Q: What does r²SCAN give for F-43m ZnSe with [As_Se] = 1.4×10²¹ cm⁻³ (6.25% of Se sites) (neutral dopants on a regular lattice, r2SCAN cell of the dopant-free crystal, SOC off) (remark: not checked against measurements)?
A: The mean energy of the As p level in the valence band (above the valence band edge) is -0.56 eV, the bottom of the As p level in the valence band (above the valence band edge) is -0.68 eV, the top of the As p level in the valence band (above the valence band edge) is -0.46 eV, the filling of the As p level in the valence band is 100 % and the share on As of the As p level in the valence band is 28 %.